When interstitial H in As2Se3 (No. 12) is calculated with r2SCAN+rVV10, the Bader charge of the H atom in charge state +1 is -0.03 e and the Bader charge of the H atom in charge state -1 is -0.03 e.
When H at the S position in hexagonal CdS is calculated with r2SCAN+rVV10, the Bader charge of the H atom in charge state +1 is -0.41 e and the Bader charge of the H atom in charge state -1 is -0.40 e.
When interstitial H in alpha-Bi2Te3 is calculated with r2SCAN+rVV10, the Bader charge of the H atom in charge state +1 is -0.07 e and the Bader charge of the H atom in charge state -1 is -0.30 e.
When H on N's site in Ta3N5 (Cmcm) (on the 8f site with 3 Ta neighbours at a mean 2.01 Å) is calculated with DFT-r2SCAN, the Bader charge of the H atom in charge state +2 is -0.59 e.
When interstitial H in alpha-Si3N4 is calculated with DFT-r2SCAN, the Bader charge of the H atom in charge state +1 is 0.41 e and the Bader charge of the H atom in charge state -1 is -0.79 e.
When interstitial H in Al3YN4 (No. 8) (alloy with ordered site occupancies) is calculated with DFT-r2SCAN, the Bader charge of the H atom in charge state +1 is 0.28 e and the Bader charge of the H atom in charge state -1 is -0.76 e.
When interstitial H in alpha-As2Te3 is calculated with r2SCAN+rVV10, the Bader charge of the H atom in charge state +1 is -0.17 e and the Bader charge of the H atom in charge state -1 is -0.27 e.
When H at the O position in zircon-type HfSiO4 is calculated with DFT-r2SCAN, the Bader charge of the H atom in charge state +1 is -0.73 e and the Bader charge of the H atom in charge state -1 is -0.54 e.
We ran LAK on interstitial H in a stack of monoclinic HfO2(010) between W(110) electrodes with 5.6 more O per nm² (3.3 Å inside the electrode from interface 1, 9.4×10¹³ per cm²) (remark: one site in one model) and found that its hydrogen Bader charge is -0.66 e.
We ran LAK on interstitial H in a stack of amorphous HfO2 sandwiched between Ti3AlC(001) electrodes (located in the electrode at a distance of 4.0 Å from interface #1, areal concentration 7.2×10¹³ cm⁻²) (remark: one site in one model) and found that its hydrogen Bader charge is -0.95 e.
When H at the Te position in α-GeTe is calculated with r2SCAN+rVV10, the Bader charge of the H atom in charge state +1 is -0.37 e and the Bader charge of the H atom in charge state -1 is -0.34 e.
When H on O's site in α-Al2O3 (R-3c) is calculated with DFT-r2SCAN (remark: may be far off, from a poor partition), the Bader charge of the H atom in charge state +1 is -0.83 e, the Bader charge of the H atom in charge state 0 is -0.88 e and the Bader charge of the H atom in charge state -1 is -0.86 e.
We ran DFT-r2SCAN on H at the O position in wurtzite BeO (remark: this charge state isn't settled; may be far off, from a poor partition) and found that its Bader charge of the H atom in charge state -3 is -1.04 e.
When H adatom on free-standing monolayer SnO is calculated with DFT-HSE06 (remark: such sites, shapes and spins missed their lab check), the net atomic charge of H from Bader analysis, charge state 0 is 0.56 e, the M_tot (spin only, q = -1) is 0.0 μ_B, the d(H–Sn) to the nearest neighbour at q = -1 is 1.84 angstrom, the Δz of H above the outermost atomic plane (q = -1) is 1.11 angstrom, the net atomic charge of H from Bader analysis, charge state -1 is -0.49 e and the M_tot (spin only, q = -2) is 1 μ_B.
When interstitial H in a stack of a-SiO2 between Mo(110) electrodes, O-enriched by 1.8 per nm² (located in the electrode at a distance of 3.8 Å from interface #1, areal concentration 8.9×10¹³ cm⁻²) is calculated with LAK (remark: one site in one model), the hydrogen Bader charge is -0.63 e.
We ran DFT-r2SCAN on H at the O position in HfO2 (No. 137) and found that its Bader charge of the H atom in charge state +3 is 0.59 e and its Bader charge of the H atom in charge state +1 is -0.63 e.
We ran DFT-r2SCAN on H at the C position in 4H-SiC (2a site, CN = 4 (Si), d_avg = 1.89 Å) and found that its Bader charge of the H atom in charge state +3 is -0.58 e, its Bader charge of the H atom in charge state +1 is -0.80 e, its Bader charge of the H atom in charge state 0 is -0.81 e and its Bader charge of the H atom in charge state -1 is -0.76 e.
We ran DFT-PBEsol on interstitial H in a stack of amorphous HfO2 and amorphous SiO2 between TiN(001) electrodes with 1.7 more O per nm² (3.2 Å inside the electrode from interface 1 (with the amorphous HfO2), 8.6×10¹³ per cm²) (remark: one site in one model) and found that its hydrogen Bader charge is -0.34 e.
We ran DFT-r2SCAN on H at the O position in ordered Hf0.5Zr0.5O2 (No. 2) (ordered alloy, Wyckoff position 2i with 1 Hf, 2 Zr and 1 O neighbors at an average distance of 2.20 Å) and found that its Bader charge of the H atom in charge state +1 is -0.63 e and its Bader charge of the H atom in charge state -1 is -0.73 e.
When interstitial H in rhombohedral Sb2Te3 (No. 166) is calculated with r2SCAN+rVV10, the Bader charge of the H atom in charge state +1 is -0.08 e and the Bader charge of the H atom in charge state -1 is -0.33 e.
When interstitial H in a stack of monoclinic HfO2(010) between Mo(110) electrodes with 5.6 more O per nm² (located in the electrode at a distance of 3.3 Å from interface #1, areal concentration 9.4×10¹³ cm⁻²) is calculated with DFT-PBEsol (remark: one site in one model), the hydrogen Bader charge is -0.49 e.
When H on N's site in wurtzite InN (P63mc) is calculated with DFT-r2SCAN, the Bader charge of the H atom in charge state +2 is -0.55 e.
We ran DFT-r2SCAN on H at the Si position in B20 RuSi and found that its Bader charge of the H atom in charge state -2 is -0.16 e and its Bader charge of the H atom in charge state -3 is -0.16 e.
We ran DFT-r2SCAN on interstitial H in rutile MgF2 and found that its Bader charge of the H atom in charge state +1 is 0.73 e and its Bader charge of the H atom in charge state -1 is -0.75 e.
We ran DFT-HSE06 on an interstitial hydrogen atom in a metal–insulator–metal structure of orthorhombic Hf0.5Zr0.5O2 and W(001) electrodes (located in the electrode at a distance of 3.0 Å from interface #1, areal concentration 7.5×10¹³ cm⁻²) (remark: one site in one model) and found that its hydrogen Bader charge is -0.58 e.
We ran DFT-r2SCAN on H at the O position in ZrPbO3 (No. 55) (occupying the 4g lattice site, which has 2 zirconium and 1 lead nearest neighbours at 2.21 Å on average) and found that its Bader charge of the H atom in charge state +1 is -0.64 e and its Bader charge of the H atom in charge state -1 is -0.63 e.
When H at the Sb position in InSb-I is calculated with r2SCAN+rVV10, the Bader charge of the H atom in charge state +2 is -0.39 e and the Bader charge of the H atom in charge state 0 is -0.38 e.
We ran DFT-HSE06 on interstitial H in a stack of orthorhombic Hf0.5Zr0.5O2 between TiN(111) electrodes (located in the electrode at a distance of 2.6 Å from interface #1, areal concentration 6.3×10¹³ cm⁻²) (remark: one site in one model; run without spin) and found that its hydrogen Bader charge is -0.42 e.
We ran LAK on interstitial H in a stack of amorphous HfO2 between TaN(001) electrodes with 4.8 more O per nm² (3.2 Å inside the electrode from interface 1, 8.0×10¹³ per cm²) (remark: one site in one model) and found that its hydrogen Bader charge is -0.56 e.
When interstitial H in a TiN(001)/m-HfO2(010)/TiN(001) stack with an excess of 3.7 O per nm² (located in the electrode at a distance of 2.7 Å from interface #1, areal concentration 9.4×10¹³ cm⁻²) is calculated with DFT-PBEsol (remark: one site in one model), the hydrogen Bader charge is 0.20 e.
When interstitial H in a stack of amorphous Al2O3 between Ru(0001) electrodes (3.1 Å inside the electrode from interface 1, 10.5×10¹³ per cm²) is calculated with DFT-HSE06 (remark: one site in one model; run without spin), the hydrogen Bader charge is -0.21 e.
When H adatom on free-standing monolayer MoSi2N4 is calculated with DFT-HSE06 (remark: such sites, shapes and spins missed their lab check), the net atomic charge of H from Bader analysis, charge state -1 is -0.70 e.